DFT results

Within r²SCAN on r²SCAN+rVV10 geometries, a surface O atom (bonded to 2 Si, and to Hf of the adsorbate; 1.4 Å below the adsorbate-free surface's top heavy atom) beside intact adsorbed HfCl4 on α-cristobalite SiO2(101) surface with 4.9 NH2 groups per nm² (coverage 0.61 per nm²) (remark: one of several forms of this termination; the surface is metastable, as it has a lower form) is found to have a net Bader charge of the oxygen atom in the ground state of -1.61 e and a Bader charge on core-ionised O, counting the hole's positive charge of -0.92 e.
Within DFT-r2SCAN, Ba on Hf's site next to Si on Hf's site in monoclinic HfO2 in P21/c (charge -2) is found to have a net Bader charge of one oxygen atom located 4.2 Å from the centre of the defect of -1.34 e and a net Bader charge of one oxygen atom located 4.5 Å from the centre of the defect of -1.34 e.
A surface O atom (bonded to 2 La, and to C of the adsorbate; 0.9 Å above the adsorbate-free surface's top heavy atom) beside intact adsorbed HCOOH on unfunctionalized (0001) face of hexagonal La2O3 (coverage 0.83 per nm²) was studied in r²SCAN on r²SCAN+rVV10 geometries (remark: at best metastable, as a reacted form is lower; a bond of the surface opens; a little less sure, as it converged slowly), where its Bader charge on core-ionised O, counting the hole's positive charge equals -0.76 e.